Calculated properties

Q: What does transition-state theory on optB88-vdW//r²SCAN+rVV10 give for the reaction SiH3(NSi2H6) → SiH2(NSi2H6)* + H* at a full inhibitor layer of butanethiol (bound by BuSH → C4H9S* + ½ H2; 5.6 per nm²), less one molecule per cell, on bare TiN(100) (1.78 nm² cell, gas at 10 Pa) (remark: not checked against measurements; the reference layer relaxed to a lower form; with estimated vibrations)?
A: The log10 of the rate constant of the reverse reaction in s⁻¹ at 250 °C is 2.6 and the log10 of the fraction of impinging molecules that react at 250 °C is -18.4.

Q: What does rev-vdW-DF2//r²SCAN+rVV10 give for the reaction [C6H5N]H* + LaCp3 → [C6H5N]La(C5H5)2* + CpH (LaCp3 = tris(cyclopentadienyl)lanthanum) at a full inhibitor layer of aniline (bound by aniline + OH* → C6H6N* + H2O; 4.2 per nm²), less one molecule per cell, on a-HfO2 with a surface OH coverage of 6.7 per nm² (1.19 nm² cell) (remark: not checked against measurements; one patch of a glass that a learned potential made)?
A: The ETS relative to the separated reactants is 0.99 eV, the activation barrier relative to the adsorbed state is 1.92 eV, the reaction energy from the separated reactants to the adsorbed products is 0.82 eV and the reaction energy to the fully separated products, referenced to the separated reactants is 0.40 eV.

Q: What does rev-vdW-DF2//r²SCAN+rVV10 give for the reaction HfCp(NMe2)3 → C11H22HfN3* + H* (by C-H scission; HfCp(NMe2)3 = (cyclopentadienyl)tris(dimethylamido)hafnium) at a full inhibitor layer of benzenethiol (bound by PhSH → C6H5S* + ½ H2; 1.9 per nm²), less one molecule per cell, on pristine Ru(0001) (1.57 nm² cell) (remark: not checked against measurements; the inhibitors move aside, over an unknown barrier)?
A: The reaction energy from the separated reactants to the adsorbed products is -1.80 eV.

Q: What does transition-state theory on rev-vdW-DF2//r²SCAN+rVV10 give for the reaction AlH3(NMe3) → AlH3* + NMe3 (AlH3(NMe3) = trihydrido(trimethylamine)aluminium) at a full inhibitor layer of (dimethylamino)trimethylsilane (bound by SiMe3(NMe2) + H* → SiC3H9* + C2H7N; 0.7 per nm²) on methylated amorphous SiO2 as a model for SiOCH, with 2.8 Si–CH3 nm⁻² and 1.4 OH nm⁻² (1.45 nm² cell, gas at 10 Pa) (remark: not checked against measurements; no saddle was found; one patch of a glass that a learned potential made; the products lie above the transition state; the slab may have a lower form; with estimated vibrations)?
A: The base-10 logarithm of the per-site net rate in s⁻¹ at 150 °C, assuming no competing reactions is -4.1, the base-10 logarithm of the per-site net rate in s⁻¹ at 250 °C, assuming no competing reactions is -3.1 and the base-10 logarithm of the per-site net rate in s⁻¹ at 350 °C, assuming no competing reactions is -2.5.

Q: What does transition-state theory on optB88-vdW//r²SCAN+rVV10 give for the reaction Mo(CO)6 → Mo(CO)5* + CO* at a full inhibitor layer of (dimethylamino)dimethyl(octyl)silane (bound by SiMe2(nOct)(NMe2) → SiC11H26N* + CH3*; 1.3 per nm²) on pristine W(110) (1.48 nm² cell, gas at 10 Pa) (remark: not checked against measurements; from a constrained structure, not a true saddle; the inhibitors move aside, over an unknown barrier; the rate leaves out the wait in a deeper state, so may be far too fast; the top may be a constrained point on the way into the layer; with estimated vibrations)?
A: The Ea(from adsorbed state, 250 °C) in the Arrhenius rate law is 0.73 eV, the log10(k/s⁻¹) from the adsorbed state at 250 °C is 5.0, the log10 of the rate constant of the reverse reaction in s⁻¹ at 250 °C is -12.7 and the log10 of the fraction of impinging molecules that react at 250 °C is -4.4.

Q: What does r²SCAN+rVV10 give for the reaction Si-H* + MoF6 → Si-F* + MoHF5 on Si-H/NH-terminated β-Si3N4(0001) (6.0 and 6.0 nm⁻², respectively) (1.50 nm² cell)?
A: The dTS(Si–F) of the bond formed in the reaction is 1.93 Å, the dTS(Mo–H) of the bond formed in the reaction is 1.84 Å, the dTS(Si–H) of the bond cleaved in the reaction is 1.78 Å, the dTS(Mo–F) of the bond cleaved in the reaction is 2.05 Å, the lower bound on ν_imag of the transition state is 128 cm^-1 and the zero-point vibrational energy (ZPVE) correction to the transition-state energy vs separated reactants is 0.00 eV.

Task: estimate the optB88-vdW//r²SCAN+rVV10 result for the reaction O-H* + Ru(EtCp)2 → O-Ru(EtCp)* + EtCpH (Ru(EtCp)2 = bis(ethylcyclopentadienyl)ruthenium) on rutile SnO2(110) bearing 4.7 on-top (terminal) OH and 4.7 bridging OH per square nanometre (1.29 nm² cell) (remark: r2SCAN+rVV10 missed its lab check on barriers; sensitive to the slab's thickness).
Answer: ETS relative to the separated reactants 0.84 eV

Q: What does transition-state theory on optB88-vdW//r²SCAN+rVV10 give for the reaction C5H14NSi* → CH2* + C4H12NSi* at a full inhibitor layer of (dimethylamino)trimethylsilane (bound by SiMe3(NMe2) → SiC5H14N* + ½ H2; 2.0 per nm²) on pristine Mo(110) (1.54 nm² cell) (remark: r2SCAN+rVV10 missed its lab check on layers' densities and losses; with estimated vibrations)?
A: The Arrhenius parameter Ea for the forward rate constant at 250 °C is 0.33 eV, the base-10 logarithm of the forward rate constant in s⁻¹ at 250 °C is 9.4 and the base-10 logarithm of the per-site forward rate in s⁻¹ at 250 °C, assuming no reverse reaction is 9.4.

Q: What does transition-state theory on ωB97M-V//r²SCAN+rVV10 give for the reaction O-H* + MoO2Cl2 → O-MoO2Cl* + HCl at a full inhibitor layer of (dimethylamino)trimethylsilane (bound by SiMe3(NMe2) + H* → SiC3H9* + C2H7N; 3.0 per nm²) on hydroxylated monoclinic ZrO2(-111), with 4.5 bridging OH per nm² (1.33 nm² cell, gas at 10 Pa) (remark: not checked against measurements; from a constrained structure, not a true saddle; the top may be a constrained point on the way into the layer; with estimated vibrations)?
A: The base-10 logarithm of the per-site net rate in s⁻¹ at 250 °C, assuming no competing reactions is -10.5, the base-10 logarithm of the per-site net rate in s⁻¹ at 400 °C, assuming no competing reactions is -8.5 and the base-10 logarithm of the per-site net rate in s⁻¹ at 550 °C, assuming no competing reactions is -7.2.

Q: What does transition-state theory on optB88-vdW//r²SCAN+rVV10 give for tricarbonyl(trimethylenemethane)ruthenium adsorbed on a full inhibitor layer of (dimethylamino)trimethylsilane (bound by SiMe3(NMe2) → SiC5H14N* + ½ H2; 2.0 per nm²), less one molecule per cell, on pristine Cu(100) (1.01 nm² cell) (remark: not checked against measurements; with estimated vibrations)?
A: The kB T² d ln k_des/dT for molecular desorption at 250 °C is 0.89 eV, the log10 of the molecular desorption rate constant in s⁻¹ at 150 °C is 7.2, the log10 of the molecular desorption rate constant in s⁻¹ at 250 °C is 9.3 and the log10 of the molecular desorption rate constant in s⁻¹ at 350 °C is 10.7.

Task: estimate the optB88-vdW//r²SCAN+rVV10 result for the reaction RuCpEt(CO)2 → C9H9O2Ru* + H* (by C-H scission; RuCpEt(CO)2 = dicarbonyl(cyclopentadienyl)(ethyl)ruthenium) on wurtzite CoO(0001) with 5.7 bridging OH per nm² (a model of cobalt's native oxide) (1.40 nm² cell) (remark: r2SCAN+rVV10 missed its lab check on barriers; a lower path may exist; this method nearly closes the oxide's gap).
Answer: activation barrier relative to the adsorbed state 1.24 eV and ETS relative to the separated reactants 0.44 eV

Task: estimate the HSE06-D3(BJ)//r²SCAN+rVV10 result for the reaction MoF4(μ-O)* + H2 → MoHF3(μ-O)* + HF on Si(100)-(2×1), with one H on each dimer atom, carrying the product of MoOF4 → MoOF4* (with new covalent bonds, with further changes of bonds) (1.18 nm² cell) (remark: not checked against measurements; other bonds change too; the precursor's own reaction is doubtful).
Answer: reaction energy from the separated reactants to the adsorbed products 0.21 eV, reaction energy to the fully separated products, referenced to the separated reactants 0.44 eV and desorption energy of the gaseous by-product 0.23 eV

Task: estimate the transition-state theory on HSE06-D3(BJ)//r²SCAN+rVV10 result for the reaction F* + MoCl5 → Cl* + MoFCl4 on amorphous Al2O3 bearing 7.2 fluorine atoms per square nanometer (1.11 nm² cell, gas at 10 Pa) (remark: r2SCAN+rVV10 missed its lab check on sticking probabilities; one patch of a glass that a learned potential made; other bonds change too; the slab has a lower form; with estimated vibrations).
Answer: log10 of the rate constant of the reverse reaction in s⁻¹ at 250 °C 10.1